DFT results

| Crystal | Symmetry | Theory | Formation energy from the elements [eV/atom] | experiment |
|---|---|---|---|---|
| O3 Ti1 Y1 | P-1 | r2SCAN+U | -3.49 | - |
| cubic perovskite BaZrO₃ | - | r2SCAN+rVV10 | -3.67 | formation enthalpy = -1779.5 kJ/mol, or -3.6886 eV/atom (298 K) |
| Cs1 Sb1 Se2 Te2 | P-1 | r2SCAN+rVV10 | -0.51 | - |
| Cd1 Cu1 In1 Mg1 Te4 | I-4 | r2SCAN+rVV10 | -0.54 | - |